Computed values

amorphous In-Zn-O with In:Zn = 5:1, O atom (bonded to 3 In and 1 Zn; 3.75 Å from the defect) at an O vacancy holding one H (charge +1; as H on metal; the missing O was bonded to 3 In and 1 Zn; nearest metals In at 2.1 Å, In at 2.2 Å, In at 2.6 Å, Zn at 3.3 Å and In at 3.4 Å)
functional: DFT (r2SCAN)
remark: such values missed their lab check; a learned potential made the glass
C_Q (e²qQ/h) of ¹⁷O: 2.53 MHz
EFG asymmetry parameter η: 0.56

amorphous Ga-Zn-O with Ga:Zn = 1:1, O atom (bonded to 2 Ga and 1 Zn; 2.94 Å from the defect) at an O vacancy (charge +2; the missing O was bonded to 2 Ga and 1 Zn; nearest metals Zn at 2.5 Å, Ga at 2.9 Å, Ga at 2.9 Å, Zn at 2.9 Å and Ga at 3.1 Å)
functional: HSE06 on r2SCAN geometries
remark: such values missed their lab check; a learned potential made the glass; includes a lasting rearrangement of the glass
C_Q (e²qQ/h) of ¹⁷O: 6.47 MHz

amorphous form of Ga2O3, O atom (bonded to 3 Ga at 1.84 to 2.10 Å) (the higher in coupling of 2 such), defect-free, quenched sample 7
functional: HSE06 on r2SCAN geometries
remark: such values missed their lab check; a learned potential made the glass
C_Q (e²qQ/h) of ¹⁷O: 6.13 MHz

amorphous form of In2O3, O atom (bonded to 4 In; 2.62 Å from the defect) at an O vacancy holding one H (charge +1; as H on metal; the missing O was bonded to 4 In; nearest metals In at 2.1 Å, In at 2.1 Å, In at 2.4 Å, In at 2.5 Å and In at 3.5 Å)
functional: DFT (r2SCAN)
remark: such values missed their lab check; a learned potential made the glass; the sign means little, as η is near 1
C_Q (e²qQ/h) of ¹⁷O: -1.80 MHz
EFG asymmetry parameter η: 0.95